DFT results

PBEsol predicts that sinoite (Si2N2O) ((100) plane strained biaxially by -0.8%) (remark: without LO-TO splitting) has an ω_max(Γ) of 1050 cm^-1.

PBEsol gives trigonal BaLaGa2Ge2 in P-3m1, #164 (remark: without LO-TO splitting) an ω_max(Γ) of 242 cm^-1.

PBEsol predicts that tetragonal FeGa2Te4 in P-42m, #111 (remark: not the ground state; without LO-TO splitting) has an ω_max(Γ) of 229 cm^-1.

r²SCAN gives tetragonal Sr2SiO4 in I4/mmm, #139 (remark: without LO-TO splitting) an ω_max(Γ) of 621 cm^-1.